| crystal | space group | system | functional | result |
|---|---|---|---|---|
| tetragonal CoScSi | P4/nmm, tetragonal | - | DFT-PBEsol | mass density 4.952 g/cm3; average nearest-neighbor distance 2.444 Å; cell length a 3.751 Å; cell length c 6.290 Å; average Sc-site bond length (9 nearest neighbors) 2.775 Å |
| cubic AlNiFeTi | F-43m, cubic | +1.5% (001) biaxial strain | DFT (r2SCAN) | mass density 6.215 g/cm3; average nearest-neighbor distance 2.543 Å; smallest first-neighbour distance of aluminum 2.543 Å; maximum distance from Al to its first-shell neighbors 2.543 Å; relative change in the (001) interplanar spacing -1.269 % |